the gas-phase protolysis Rh(acac)(cod) + CH3CH(CH3)OH → Rh(CH3CH(CH3)O)(cod) + Hacac, Hacac: acetylacetone (enol), acac: acetylacetonate, cod: 1,5-cyclooctadiene
functional: collision-limit rate theory on r2SCAN-D4//ωB97X-D3(BJ)
remark: the same calculation in ωB97M-V missed its lab check on rates; no saddle was found, and the real rate may be far lower
log10 of an upper limit on the rate constant (cm³ molecule⁻¹ s⁻¹) at 100 °C in the high-pressure limit: -25.5
log10 of an upper limit on the rate constant (cm³ molecule⁻¹ s⁻¹) at 200 °C in the high-pressure limit: -22.0
log10 of an upper limit on the rate constant (cm³ molecule⁻¹ s⁻¹) at 300 °C in the high-pressure limit: -19.7
log10 of an upper limit on the rate constant (cm³ molecule⁻¹ s⁻¹) at 400 °C in the high-pressure limit: -18.1

HfO$_2$ (amorphous, surface OH: 6.7 nm⁻²), band of the O-H stretch of OH bonded to two Hf (one mode per cell) at the reacting site before the step O-H* + SiMe3(NMe2) → O-SiMe3* + HNMe2, 1.2 nm² cell
functional: GGA-PBEsol
remark: such values missed their lab check in r2SCAN+rVV10; one small patch, and a learned potential made the glass
wave number (harmonic): 3752 cm^-1

bare Ge(100) showing the p(2×2) buckled-dimer structure, reaction H2 → H* + H* (dissociative adsorption), 1.28 nm² cell
functional: transition-state theory on RPBE//r2SCAN+rVV10
remark: r2SCAN+rVV10 missed its lab check on barriers
log₁₀ of the rate of crossing the barrier from the gas, per free site, in s⁻¹, at p = 1 Torr and T = 100 °C: -7.1
log₁₀ of the rate of crossing the barrier from the gas, per free site, in s⁻¹, at p = 1 Torr and T = 200 °C: -4.9
log₁₀ of the rate of crossing the barrier from the gas, per free site, in s⁻¹, at p = 1 Torr and T = 300 °C: -3.4
log₁₀ of the rate of crossing the barrier from the gas, per free site, in s⁻¹, at p = 1 Torr and T = 400 °C: -2.4

clean (101)-oriented anatase-type TiO$_2$ surface, C atom (bonded to O and 2 C, and to O of the surface) of intact adsorbed hexafluoroacetylacetone (enol), coverage 0.86 per nm²
functional: r2SCAN+rVV10
remark: at best metastable, as a reacted form is lower
C–O bond length: 1.39 angstrom
shortest C–C bond: 1.50 angstrom
longest C–C bond length: 1.54 angstrom
C–O bond length to the surface: 1.42 angstrom
height z (z = 0 at the top heavy atom of the adsorbate-free surface): 1.6 angstrom

wurtzite gallium mononitride, $\mathrm{Si_{Ga}}$-$\mathrm{Li_{Ga}}$ complex, charge 0, spin 1/2, about Cs symmetry, nucleus: Ga with 4 N at 1.93 to 1.96 Å, 1.94 Å from the atom with the most spin, mean of 2 alike
functional: HSE
C$_Q$(⁶⁹Ga): 15.3 MHz
η: 0.30
atomic spin population (Voronoi partitioning): -0.006 electrons
integrated s spin density inside the atomic PAW sphere: -0.005 electrons
p-projected spin magnetization within the atom's PAW sphere: -0.011 electrons
d-orbital spin population in the atom's PAW sphere: 0.008 electrons

c-diindium trioxide, $\mathrm{Br_{O}}$, charge +2, spin 1/2, about C1 symmetry, nucleus: In with 6 O at 2.11 to 2.27 Å, 2.27 Å from the atom with the most spin
functional: DD-PBE0 on HSE06 geometries
remark: the isotropic part lacks core polarization
Fermi contact hyperfine parameter a of ¹¹⁵In: -65.7 MHz
anisotropic ¹¹⁵In hyperfine interaction constant b (A∥ = a + 2b): -2.13 MHz

hexagonal carborundum (P6$_3$mc), Si substituting for C at the Si-core 90° basal Shockley partial dislocation, 4H polytype, Burgers vector 1/3⟨1-100⟩, line along ⟨11-20⟩, glide plane (0001), core structure: glide set, with the double-period reconstruction, one defect per 12.3 Å of line
functional: dielectric-dependent r2SCAN hybrid on r2SCAN geometries
remark: the same calculation in r2SCAN missed its lab check in Si
E$_b$ to the dislocation (q = 0, E$_b$ > 0 attractive): 2.42 eV

luzonite Ga$_{0.75}$Al$_{0.25}$As (P$\bar{4}$3m), $\mathrm{W_{i}}$, an ordered alloy
functional: HSE
remark: a lower state may be missing; spin-orbit coupling matters here, and is left out; less sure for a partly filled d or f shell; a charge may not be stable; this method missed its lab check
triple donor level (+3/+2) above E$_v$: 0.00 eV
triple donor level (+3/+2) below E$_c$: 1.67 eV

gaseous Pt(CO)2(PMe3)⁻, doublet, anion of: dicarbonyl(trimethylphosphine)platinum
functional: ωB97X-D3(BJ)
Hirshfeld charge of the platinum atom: -0.13 e
stockholder (Hirshfeld) charge on each carbon monoxide ligand: -0.39 e
total Hirshfeld charge on trimethylphosphine (PMe3): -0.09 e
net Hirshfeld spin population at the Pt site: 0.21
Hirshfeld α − β electron population per carbonyl ligand: 0.32
Hirshfeld spin density on the trimethylphosphine ligand: 0.16

single Ni adatom on a freestanding 1T-SnS$_2$ monolayer
functional: rev-vdW-DF2
remark: the adatom has sunk in, nearly as a split interstitial; such values missed their lab check
donor level (+1/0) above E$_v$: 0.46 eV
donor ionization energy (+1/0): 1.03 eV
absolute (+1/0) transition level (vacuum level = 0): -6.49 eV

a-Ga-Zn-O (cation ratio Ga:Zn = 1:1), O atom (bonded to 1 Ga and 3 Zn; 3.34 Å from the defect) at interstitial H (charge -1; as a hydroxyl; nearest metals Ga at 2.5 Å, Zn at 2.6 Å, Zn at 2.8 Å, Zn at 2.8 Å and Ga at 3.1 Å)
functional: r²SCAN
remark: not checked against measurements; a learned potential made the glass; metals trap two of the electrons; includes a lasting rearrangement of the glass; without the cell's charged background, about 0.2 eV higher per unit of positive charge; with the core hole its sign may differ
O 1s BE shift (initial state only) vs. mean O BE of the defect-free film: 0.12 eV
ΔE$_B$(O 1s, initial state) with respect to the same site in the defect-free cell: -0.32 eV

a-In-Zn-O (cation ratio In:Zn = 5:1), O atom (bonded to 4 In; 3.35 Å from the defect) at an O vacancy (charge 0; the missing O was bonded to 3 In; nearest metals In at 1.8 Å, In at 1.9 Å, In at 2.2 Å, Zn at 3.4 Å and Zn at 3.5 Å)
functional: r²SCAN
remark: not checked against measurements; a learned potential made the glass; it may ionize in a larger cell; includes a lasting rearrangement of the glass; with the core hole its sign may differ
O 1s BE shift (initial state only) vs. mean O BE of the defect-free film: 0.11 eV
ΔE$_B$(O 1s, initial state) with respect to the same site in the defect-free cell: -0.14 eV

a-In-Ga-O (cation ratio In:Ga = 1:2), O atom (neighbours Ga at 1.84 Å (which has 4 O), In at 2.07 Å (5 O), In at 2.16 Å (6 O)), defect-free, quenched sample 7, 1 eV broadening, energy scale calibrated to ZnO's measured peak
functional: r2SCAN with a full core hole
remark: not checked against measurements; a learned potential made the glass
O K-edge absorption intensity at the top of peak 1 of 4 (as a cross section): 0.97 Mb
σ$_{abs}$ at O K-edge peak 2 of 4: 0.89 Mb
O K-edge NEXAFS cross section at the 3rd of 4 maxima: 0.68 Mb
O K-edge NEXAFS peak height (absolute cross section, 4th of 4 peaks): 0.36 Mb

an O vacancy with added S near the interface of amorphous Al2O3 on amorphous InGaZnO4, 0.6 Å into the amorphous Al2O3 from interface 1
functional: TASK
remark: one site in one model; a metastable level in HSE06; the glass itself may hold the carrier; includes a wider rearrangement of the stack; the same calculation in HSE06 missed its lab check
E(+1/0) − E$_V$, with E$_V$ of amorphous InGaZnO$_4$: 0.48 eV

β-Si$_3$N$_4$ (0001) with surface densities of 6.0 Si–H and 6.0 NH per square nanometre, one impact of a neutral 25 eV Ar atom, incident along the normal, on a line that passes 0.10 Å from H 0.6 Å above the top and 0.53 Å from N 0.2 Å below the top, slab at 0 K
functional: r2SCAN molecular dynamics
remark: one trajectory, not a mean
energy of the most energetic H recoil in the target: 3.11 eV

sublimation Ag3(C5HF6N2)3(s) → Ag3(C5HF6N2)3(g) (C5HF6N2 has SMILES FC(F)(F)c1cc(C(F)(F)F)[n-]n1), molecular crystal, space group P-1, 2 formula units per primitive cell, an ordered model of a disordered crystal
functional: PBE0-D4//rev-vdW-DF2
remark: the same calculation in rev-vdW-DF2 missed its lab check on differences between like compounds
vibrationless sublimation energy Δ$_{sub}$E at 0 K: 157.4 kJ/mol
molar sublimation enthalpy Δ_subH_m(298 K): 152.3 kJ/mol
D4 London dispersion contribution to the sublimation energy (no vibrations): 194.3 kJ/mol